DFT results

When triclinic Ca3Pb3Ir2O12 in P1, triclinic is calculated with r²SCAN, the largest atomic moment is 0.97 μB, the magnetisation is 0.00 T and the size of the spin polarisation at Fermi level is 4 %. We ran r²SCAN on tetragonal CeCo2Ge2 in I4/mmm, tetragonal and found that its largest atomic moment is 1.05 μB, its magnetisation is 0.14 T and its size of the spin polarisation at Fermi level is 17 %. We ran GGA-PBE on monoclinic GeTa2O7 in Cc, monoclinic and found that its density is 7.04 g/cm³, its energy above competing phases is 35 meV/atom and its cohesive energy is 6.61 eV/atom. When orthorhombic K2CrOF5 in Cmcm, orthorhombic is calculated with r²SCAN+U (remark: the magnetic order is undecided), the net moment is 0.00 μB per atom. We ran r²SCAN on Co3Ni2Be5 in P4/mmm and found that its bulk modulus is 206 GPa. When monoclinic Ca2MnCrO6 in P21/c, monoclinic is calculated with r²SCAN, the volume is 10.3 Å³ per atom. We ran an optimally tuned hybrid (PBE-based) on alpha-La2S3 and found that its tuned share of exact exchange at short range is 29.8 % and its spread of the Wannier function that it's tuned on is 2.63 Å². We ran HSE on trigonal K2AgIrCl6 in P-3m1, trigonal and found that its calculated least direct gap is 3.38 eV. We ran r²SCAN on LaAgSb2 in P4/nmm and found that its volume is 26.9 Å³ per atom. We ran r²SCAN on tetragonal ZrNi4As2 in P42/mnm, tetragonal and found that its largest atomic moment is 0.13 μB, its magnetisation is 0.07 T, its size of the spin polarisation at Fermi level is 9 % and its lead of parallel spins over the best other order is 1 meV per magnetic atom. We ran r²SCAN+D4 on C8H6O4S2 in P-1 and found that its energy of formation is -0.40 eV per atom. When trigonal Hg2MnBr6 in P-31m, trigonal is calculated with r²SCAN+rVV10, the net moment is 0.00 μB per atom. We ran r²SCAN+rVV10 on NaBiTi2O6 in Cmc21 and found that its shear modulus is 46 GPa and its Young's modulus is 116 GPa. When rhombohedral LiSn2VO6 in R-3, rhombohedral is calculated with r²SCAN+U, the density is 5.78 g/cm³. When hexagonal LaAuSn in P63mc, hexagonal is calculated with GGA-PBEsol, the volume is 25.2 Å³ per atom. We ran r²SCAN+rVV10 on Ta16PdSe2 in I4/mmm (no spin) and found that its volume is 18.0 Å³ per atom.